Computed values

compound  space group  theory  result
Mg4RhCu  P4/nbm  revTPSS  average volume per atom 17.9 Å3/atom
Ag3AsSe4  Pmn21, No. 31  HSE06  highest Γ-point phonon frequency without LO–TO splitting (HSE06) 291 cm-1; integrated molar absorption coefficient of the strongest IR line at the HSE06 level 167 km/mol per formula unit; total IR intensity per unit volume (HSE06) 3.31 km/mol per Å³; strongest IR line intensity normalized to the sum of all IR intensities, calculated with HSE06 24 %; HSE06 frequency of the most intense IR mode 273 cm-1
Bi2FeCrO6  R3  r2SCAN  maximum local moment m_max 3.82 μB; saturation magnetisation μ_0M_s 0.19 T; energy advantage of parallel spin alignment over the best alternative arrangement -58 meV per magnetic atom
CsHf2Zr4Si3Te6  C2/m, No. 12  r2SCAN  volumetric mass density 5.54 g/cm^3; E_compound − E_competing phases 66 meV/atom; atomization energy per atom 4.99 eV atom⁻¹; DOS at the Fermi level 0.24 per eV per atom